First-principles data

crystal	symmetry	system	method	remark	result
ordered Mg0.5Zn0.5Pt3	Fm-3m	biaxially strained by -2.4% in the (111) plane	PET-OMAD-S (machine-learned potential)	-	strain energy Es 20.46 meV per atom; avg. in-plane stress (+ = tension) -9.861 GPa
C10H7F2N3O	P-1	at p = 1 GPa	r²SCAN+rVV10	doubtful	average electron effective mass 8.90 m0
Ga4Al4P5As3	Pmm2	-	mBJ	-	reciprocal of the direction-averaged inverse hole effective mass 0.333 m0; median of the optical transition energies 5.131 eV
scandium nickel germanide Sc2Ni2Ge3	Cmcm	biaxially strained by -1.5% in the (001) plane, cell otherwise fixed	r²SCAN	-	mean NN distance 2.455 Å; smallest first-neighbour distance of nickel 2.317 Å; maximum first-shell Ni–neighbour separation r_max 2.859 Å
AgIn2AsS2	I-4m2	-	GGA-PBEsol	-	modulus of rigidity (Hill average) 18.34 GPa; Young's modulus (Voigt–Reuss–Hill average) 49.93 GPa; elastic stiffness c11 95.40 GPa; elastic stiffness c12 35.68 GPa; elastic stiffness c13 51.36 GPa; elastic stiffness c33 72.53 GPa
Li3Ag2Cu	Amm2	-2% biaxial strain in the (001) plane	MACE-MPA-0 (machine-learned potential)	-	strain energy Es 2.751 meV per atom; avg. in-plane stress (+ = tension) -1.434 GPa
C12H10Cl2HgN2O4	P-1	-	HSE12	doubtful	reciprocal of the direction-averaged inverse hole effective mass 1.877 m0
NbMoSi2C4	P3m1	P3m1 order with 40% unlike pairs	GGA-PBEsol	-	calculated band gap 0.00 eV